Q: What does r2SCAN on HSE06 geometries give for substitutional Co on the Ti site in rutile titania (P4₂/mnm, #136) (charge -1, spin 2, about D2h symmetry, nucleus: Co with 6 O at 1.97 to 2.01 Å, part of the defect and with the most spin) (remark: not checked against measurements; the ground state is unsure)?
A: The ⁵⁹Co nuclear quadrupole coupling constant is 189 MHz.